Crystal	Symmetry	Case	Theory	Remark	Result	experimental value
Li2O	Fm-3m	(110) face, slab thickness = 14.6 Å	rigid-ion Morse (force field)	-	surface energy 0.93 J/m²	-
YSc4InN6	P-3m1	-	r²SCAN	-	lattice constant a 3.255 Å; lattice constant c 15.85 Å	-
Rh3Cu	I4/mmm	-	GGA-PBEsol	-	volume 13.1 Å³ per atom	-
La3Cu2Zn	P4/mmm	(110) face, slab thickness = 10.3 Å	vdW-DF3-opt2	-	calculated band gap 0.00 eV	-
BaFeO3	Pm-3m	rubidium-on-barium substitution (Rb_Ba), 1/7 substitution	r²SCAN	-	density of states within about 0.4 eV of the Fermi level 0.192 states/eV per atom; spin polarisation near the Fermi level 9.22 %; net spin moment of the cell 26.96 μB; largest spin moment on one atom 3.367 μB	-
MnAsSe4	C2/m	-	HSE06	-	magnetic moment 0.39 μB per atom	-
Hf2In4Ga	P4/mbm	(100) face, slab thickness = 15.0 Å	GGA-PBEsol	-	density of states within about 0.2 eV of the Fermi level 0.709 states/eV per atom	-
SrRhZn	P4/nmm	(100) face, slab thickness = 11.2 Å	GGA-PBEsol	doubtful	density of states within about 0.2 eV of the Fermi level 0.523 states/eV per atom	-
NbCo4Al	F-43m	-	r²SCAN	-	density of states within about 0.4 eV of the Fermi level 0.959 states/eV per atom; spin polarisation near the Fermi level -47.62 %; largest spin moment on one atom 1.655 μB	-
FePt2Ni9	P4/mmm	Ag substituting for Pt, 1 in 8	r²SCAN	-	density of states within about 0.4 eV of the Fermi level 0.877 states/eV per atom; spin polarisation near the Fermi level -65.17 %; net spin moment of the cell 42.2 μB; largest spin moment on one atom 3.193 μB	-
gamma2-Mn5Al8	R3m	indium-on-aluminum substitution (In_Al) (next to 8 Al and 3 Mn), 1/16 substitution	HSE06	doubtful	substitution energy 0.52 eV	-
Ta2WMoS8	P3m1	neutral S-on-W antisite, 48-atom cell	rev-vdW-DF2	-	density of states within about 0.4 eV of the Fermi level 0.415 states/eV per atom	-
Rb2AgCl7	C2/m	(010) face, slab thickness = 13.7 Å	r2SCAN+D3(BJ)-ATM	-	calculated smallest direct gap 0.862 eV	-
Hf3RhCo2	Cmmm	(100) face, slab thickness = 9.0 Å	SG4	-	work function 3.85 eV	-
ZrNbGe2Sb2	P4mm	neutral antisite zirconium on the germanium sublattice (Zr_Ge), 24-atom supercell, elemental reference states	GGA-PBEsol	-	formation energy 1.98 eV	-
Nb3Mo2CrC6	C2/m	-	GGA-PBEsol	-	density 7.766 g/cm³; mean distance to the nearest neighbour 2.166 Å; lattice constant a 12.31 Å; lattice constant b 2.960 Å; lattice constant c 7.590 Å; β of the conventional cell 113.1 °	-
NbIrNiZn	I-4m2	lithium-on-nickel substitution (Li_Ni), 1/8 substitution	GGA-PBEsol	-	substitution energy 0.52 eV	-
V4Ru4Ir5	I4/m	(100) face, slab thickness = 9.7 Å	HSE12s	-	work function 4.57 eV	-
RbAgI2	I-4m2	(100) face, slab thickness = 9.0 Å	HSE06	-	calculated band gap 3.45 eV	-
AgBC4N4	P-43m	Mo substituting for Ag, 1 in 4	MGGAC	-	net spin moment of the cell 0.985 μB; largest spin moment on one atom 0.316 μB	-
Ba2TlNbO6	I4/m	-	GGA-PBEsol	-	calculated widest gap near the Fermi level 2.152 eV; calculated gap between filled and empty levels 2.152 eV	-
La6SnO12	R-3	neutral oxygen vacancy (V_O) (next to 1 Sn), 38-atom supercell, elemental reference states	MACE-MPA-0 (machine-learned potential)	-	formation energy -0.79 eV	-
La5InAl4	P4/mmm	-	TM	-	density of states within about 0.4 eV of the Fermi level 0.537 states/eV per atom	-
Mo2Al	P-3m1	neutral aluminum vacancy (V_Al), 27-atom supercell	HSE06	-	density of states within about 0.4 eV of the Fermi level 0.401 states/eV per atom	-
CdO	-	(10-10)-oriented film, slab thickness of about 13 Å	GGA-PBEsol	-	calculated smallest direct gap 0.245 eV	-
MnCo5Ga6	Immm	(001) face, slab thickness = 12.0 Å	r²SCAN	-	work function 4.61 eV	-
MnGeO3	Cmcm	-	PBEsol+SOC	not the ground state	largest spin moment on one atom 4.451 μB; largest orbital moment on one atom, in size 0.001 μB	MnGeO3 (orthorhombic, Pbca): ordered moment 4.37 μB (for Mn, 1.1 K, Mn I site)
Ca2Pd6Sb3	P31m	In substituting for Sb, 1 in 9	rev-vdW-DF2	doubtful: it includes the strain energy of another functional's geometry	substitution energy 0.32 eV	-
MgAg2TiS4	I-4	(100) surface, 5.6 Å film	r²SCAN	-	ionization energy 6.08 eV	-
Cr5MnSi2	P-4m2	neutral chromium vacancy (V_Cr) (site 1 of 2), 32-atom supercell	r2SCAN+rVV10	doubtful	density of states within about 0.4 eV of the Fermi level 0.684 states/eV per atom; spin polarisation near the Fermi level 8.13 %; net spin moment of the cell 3.745 μB; largest spin moment on one atom 2.619 μB	-
Al7P2As3Sb2	R3m	neutral aluminum vacancy (V_Al) (site 4 of 7), 56-atom supercell	rMS-RPBEl	doubtful: the moment doesn't fit the electron count, so bands are partly filled on this k-mesh	net spin moment of the cell 1.447 μB; largest spin moment on one atom 0.172 μB	-
RbKN4	C2/m	(010) face, slab thickness = 8.9 Å	r2SCAN+SOC	-	density of states within about 0.2 eV of the Fermi level 0.715 states/eV per atom	-